DFT results

DD-RSH-CAM gives a Nb-for-Mg substitution in ordered Mg₀.₂₅Zn₀.₇₅Se (P4̄3m, No. 215) (ordered phase of the alloy) a distance between Nb and its nearest neighbor Se in the +3 charge state of 2.41 Å, a Nb displacement from the ideal lattice site, charge state +3 of 0.02 Å, a distance between Nb and its nearest neighbor Se in the +2 charge state of 2.46 Å, a Nb displacement from the ideal lattice site, charge state +2 of 0.01 Å, a distance between Nb and its nearest neighbor Se in the 0 charge state of 2.58 Å and a Nb displacement from the ideal lattice site, charge state 0 of 0.23 Å.